formula	symmetry	system	measured	method	remark	surface energy [J/m^2]
L10 AuCu(110) slab	P4/mmm	10.0 Å film	-	DFT-PBEsol	-	1.46
Ta2O5	Cmmm	(010) surface, 13.1 Å film	-	PBE+rVV10L	doubtful: it includes the strain energy of another functional's geometry	0.79
Ag2CuSn	Pmn21	(100) surface, 6.9 Å film	-	DFT-PBEsol	-	0.85
SnMgO2(100) slab	P4/nmm	7.8 Å film	-	PBE+D3	doubtful: it includes the strain energy of another functional's geometry	1.21
L12 NbCo3	Pm-3m	(111) surface, 12.4 Å film	-	DFT-PBE	doubtful: it includes the strain energy of another functional's geometry	2.62
TiSiO4	Cmmm	(100) surface, 9.4 Å film	-	DFT-r2SCAN	doubtful: it includes the strain energy of another functional's geometry	1.00
ordered In0.5Ga0.5Sb(11-20) slab	P3m1	4.5 Å film	-	PET-OMat-S (machine-learned potential)	-	0.30
YSc2AlN4(010) slab	C2/m	8.0 Å film	-	PET-OMAD-S (machine-learned potential)	-	2.29
Nb2CN(100) slab	Imm2	4.5 Å film	-	PET-OMAD-S (machine-learned potential)	-	3.01
TiPdGe	P-62m	(10-10) surface, 7.6 Å film	-	DFT-PBEsol	-	1.83
orthorhombic tridymite (silica)	C222_1	(110)-oriented surface, 4.4 Å film	SiO2 (amorphous): mean surface energy 0.26 J/m² (296 K, total surface energy (enthalpy), heat of solution)	DFT (LDA)	-	0.73
rubidium hexafluorostannate(11-20) slab	P-3m1	9.3 Å film	-	DFT-PBE	-	0.27
zinc germanium nitride(11-20) slab	R3m	9.7 Å film	-	DFT-PBE	-	1.09
phi-AgIn2(101) slab	I4/mcm	11.1 Å film	-	DFT-r2SCAN	-	0.53
vacancy-ordered double perovskite cesium hexabromoplatinate(110) slab	-	11.3 Å film	-	DFT-PBEsol	-	0.11
NiTi2(111) slab	Fm-3m	13.5 Å film	-	MEAM (force field)	-	2.41
LuZrAu4(100) slab	C2/m	17.8 Å film	-	DFT-r2SCAN	doubtful: it includes the strain energy of another functional's geometry	1.59
Fe2Ni(0001) slab	P-3m1	9.8 Å film	-	EAM (force field)	-	1.89
Pb6SSe2Te3(010) slab	C2/m	13.2 Å film	-	DFT-PBEsol	-	0.37
anatase (titanium dioxide)	-	(110)-oriented surface, 6.7 Å film	TiO2 (anatase, I41/amd): mean surface energy 0.74 J/m² (anhydrous surface)	PET-MAD-S 1.6 (machine-learned potential)	-	1.54
WSiC2(11-20) slab	R3m	9.3 Å film	-	DFT-PBE	-	1.92
rhombohedral antimony(11-20) slab	R-3m	8.7 Å film	-	DFT-r2SCAN	-	0.37
In2GaP2As(010) slab	Imm2	12.2 Å film	-	DFT (LDA)	-	0.81
IrPt(100) slab	C2/m	4.5 Å film	-	DFT-PBE	-	1.86
InAlO3(10-10) slab	P6_3/mmc	5.6 Å film	-	MACE-MPA-0+D3(BJ) (machine-learned potential)	-	1.08
h-magnesium oxide(11-20) slab	P6_3/mmc	10.5 Å film	MgO (phase not stated): surface energy 1.2 J/m² (single crystal, effective cleavage initiation energy, approximate mean, precracked and tested at 77 K, double-cantilever beam cleavage)	rigid-ion Morse (force field)	-	1.17
LiInO2	I41/amd	(100) surface, 6.5 Å film	-	DFT-PBE	doubtful: it includes the strain energy of another functional's geometry	0.62
BaPd2SbBi(010) slab	Pmm2	7.3 Å film	-	DFT-PBE	-	0.62
ordered Hf0.5Ti0.5N(100) slab	P4/nmm	7.8 Å film	-	rev-vdW-DF2	doubtful: it includes the strain energy of another functional's geometry	3.05
CdSnS2	P4/mmm	(110) surface, 11.1 Å film	-	DFT-PBE	doubtful: it includes the strain energy of another functional's geometry	0.14
C40 niobium disilicide(0001) slab	-	4.4 Å film	-	DFT-PBEsol	-	2.36
ilmenite nickel titanate(0001) slab	R-3	4.6 Å film	-	DFT-PBE	-	1.70